Computed values

compound	system	functional	remark	result
gaseous ZrCp2Me⁻	singlet, anion of: bis(cyclopentadienyl)(methyl)zirconium	ωB97X-D3(BJ)	a ground state's spin is unsure	shortest centre–ligand Zr–C bond distance 2.347 Å; longest Zr–C distance from the central atom to a ligand 2.550 Å; C–Zr–Cp(centroid) angle 110 °; angle subtended at Zr by the centres of the cyclopentadienyl rings 140 °
gaseous Zr(allyl)(NMe2)3	-	PBE0-D3(BJ)	-	shortest center-to-ligand Zr-C distance 2.448 Å; longest Zr–C distance from central atom to ligand 2.528 Å; shortest center-to-ligand Zr-N distance 2.045 Å; longest Zr–N distance from central atom to ligand 2.061 Å; intrinsic atomic orbital charge on the central Zr 1.34 e; QTAIM atomic charge q(Zr) at the central atom 2.31 e
gaseous Zr(MeCp)(OMe)⁺	doublet, cation of: methoxo(methylcyclopentadienyl)zirconium	ωB97X-D3(BJ)	-	shortest centre–ligand Zr–C bond distance 2.380 Å; longest Zr–C distance from the central atom to a ligand 2.522 Å; Zr–O separation 1.898 Å; MeCp-Zr-O angle 166 degrees
gaseous ZrCpMe	name: (cyclopentadienyl)(methyl)zirconium	ωB97X-D3(BJ)	-	shortest centre–ligand Zr–C bond distance 2.272 Å; longest Zr–C distance from the central atom to a ligand 2.561 Å; C–Zr–Cp(centroid) angle 170 °
gaseous Zr(allyl)Cl3	name: (allyl)trichlorozirconium	ωB97X-D3(BJ)	-	shortest centre–ligand Zr–C bond distance 2.336 Å; longest Zr–C distance from the central atom to a ligand 2.464 Å; shortest centre–ligand Zr–Cl bond distance 2.339 Å; longest Zr–Cl distance from the central atom to a ligand 2.356 Å; min ∠Cl-Zr-Cl 103 °; largest Cl–Zr–Cl bond angle 116 °
gaseous Zr(MeCp)F3	-	PBE0-D3(BJ)	-	shortest center-to-ligand Zr-C distance 2.501 Å; longest Zr–C distance from central atom to ligand 2.543 Å; Zr-F bond distance, center to ligand 1.912 Å; intrinsic atomic orbital charge on the central Zr 1.80 e; QTAIM atomic charge q(Zr) at the central atom 2.60 e
gaseous ZrCp2(NEt2)2	-	PBE0-D3(BJ)	-	shortest center-to-ligand Zr-C distance 2.539 Å; longest Zr–C distance from central atom to ligand 2.592 Å; Zr-N bond distance, center to ligand 2.097 Å; intrinsic atomic orbital charge on the central Zr 1.32 e; QTAIM atomic charge q(Zr) at the central atom 2.23 e
gaseous Zr(CH3)2Cp2	-	PBE0-D3(BJ)	-	d_min(Zr-C), centre to ligand 2.269 Å; longest Zr–C distance, centre to ligand 2.544 Å; IAO charge on the central Zr 1.31 e; partial atomic charge of the central Zr by Bader partitioning 2.10 e